DFT results

1. the reaction CHC(O)O* + O* → CC(O)O* + OH* on Mo(110): harmonic transition-state theory on RPBE//rev-vdW-DF2 log10 of the forward rate constant in s⁻¹ (200 °C, per site at unit coverages) -4.0, log10 of the forward rate constant in s⁻¹ (300 °C, per site at unit coverages) -1.1, log10 of the forward rate constant in s⁻¹ (400 °C, per site at unit coverages) 0.9, log10 of the backward rate constant in s⁻¹ (300 °C, per site at unit coverages) 9.4
2. *C2H5 + *O → *CH3CH + *OH on Pt(111): harmonic transition-state theory on rev-vdW-DF2 (remark: this method missed its lab check on barriers) log10 of the forward rate constant in s⁻¹ (200 °C, per site at unit coverages) 0.5, log10 of the forward rate constant in s⁻¹ (300 °C, per site at unit coverages) 2.6, log10 of the forward rate constant in s⁻¹ (400 °C, per site at unit coverages) 4.1, log10 of the backward rate constant in s⁻¹ (300 °C, per site at unit coverages) 3.0
3. *Ti(CH3)Cl3 → *Ti(CH2)Cl3 + *H on C54-TiSi2(111) (Si-terminated): harmonic transition-state theory on RPBE//rev-vdW-DF2 log10 of the forward rate constant in s⁻¹ (200 °C) 1.1, log10 of the forward rate constant in s⁻¹ (300 °C) 3.1, log10 of the forward rate constant in s⁻¹ (400 °C) 4.6, log10 of the backward rate constant in s⁻¹ (300 °C, per site at unit coverages) 5.3, log10 of the reaction probability per collision from the gas (300 °C) -16.3
4. elementary step cyclo[C(CH2CH3)(SiI)CHCHCHCH]* → C5H4Et* + SiI* on the NiSi(111) surface terminated by both nickel and silicon: harmonic transition-state theory on r²SCAN+rVV10//rev-vdW-DF2 (remark: the same calculation in rev-vdW-DF2 missed its lab check on barriers) log10 of the forward rate constant in s⁻¹ (200 °C) 5.5, log10 of the forward rate constant in s⁻¹ (300 °C) 7.0, log10 of the forward rate constant in s⁻¹ (400 °C) 8.1, log10 of the backward rate constant in s⁻¹ (300 °C, per site at unit coverages) -4.1
5. Ru(CH2CHCHCH2)(ads) → Ru(ads) + CH2CHCHCH2(ads) on Ru(0001): harmonic transition-state theory on optB88-vdW//rev-vdW-DF2 (remark: the same calculation in rev-vdW-DF2 missed its lab check on barriers) log10 of the forward rate constant in s⁻¹ (200 °C) 8.3, log10 of the forward rate constant in s⁻¹ (300 °C) 9.1, log10 of the forward rate constant in s⁻¹ (400 °C) 9.6, log10 of the backward rate constant in s⁻¹ (300 °C, per site at unit coverages) 7.6
6. the reaction NH2* → NH* + H* on Ir(211) precovered with 9.1 NH per nm², 1.09 nm² cell: harmonic transition-state theory on r²SCAN+rVV10//rev-vdW-DF2 (remark: the same calculation in rev-vdW-DF2 missed its lab check on clean surfaces' barriers; the layer rearranges into a higher form than its reference, and a lower one may exist) log10 of the forward rate constant in s⁻¹ (200 °C) 2.1, log10 of the forward rate constant in s⁻¹ (300 °C) 4.0, log10 of the forward rate constant in s⁻¹ (400 °C) 5.4, log10 of the backward rate constant in s⁻¹ (300 °C, per site at unit coverages) 8.5
7. AlCl2(a) → AlCl(a) + Cl(a) on the Cu(111) facet: harmonic transition-state theory on RPBE//rev-vdW-DF2 log10 of the forward rate constant in s⁻¹ (200 °C) 8.2, log10 of the forward rate constant in s⁻¹ (300 °C) 8.9, log10 of the forward rate constant in s⁻¹ (400 °C) 9.5, log10 of the backward rate constant in s⁻¹ (300 °C, per site at unit coverages) 12.0
8. the reaction Ti(NH2)I2* → TiI2* + NH2* on N/Ti-terminated TiN(100): harmonic transition-state theory on RPBE//rev-vdW-DF2 log10 of the forward rate constant in s⁻¹ (200 °C) -1.9, log10 of the forward rate constant in s⁻¹ (300 °C) 0.6, log10 of the forward rate constant in s⁻¹ (400 °C) 2.4, log10 of the backward rate constant in s⁻¹ (300 °C, per site at unit coverages) 9.7